Within SevenNet-0 (machine-learned potential), neutral La_Y in Mg5LaY2 in I4/mmm, #139 (40-atom supercell, referenced to the pure elements) is found to have a formation energy of 0.03 eV. Within MACE-MPA-0 (machine-learned potential), neutral W_Ta (site 1 of 3) in Ta6WC7 in C2/m, #12 (56-atom supercell, referenced to the pure elements) is found to have a formation energy of 1.64 eV.